Simulation summary

formula	case	theory	remark	(+3/+2) charge transition level above the a-InGaZnO4 VBM [eV]
C replacing O near the amorphous SiO2/amorphous InGaZnO4 interface (structural model 2)	2.0 angstroms inside the InGaZnO4 (amorphous) from interface 1	r²SCAN	one site in one model; one charge is only metastable; the glass itself may hold the carrier; a nearby site is lower; a lower state of another sort isn't counted; includes a wider rearrangement of the stack; an unsure charge correction; the same calculation in HSE06 missed its lab check	1.94
V_O + S near the interface of a-Al2O3 on a-InGaZnO4	0.6 angstroms inside the Al2O3 (amorphous) from interface 1	HSE	one site in one model; a metastable level; the passivant doesn't stay bonded at the defect; includes a wider rearrangement of the stack; this method missed its lab check	0.97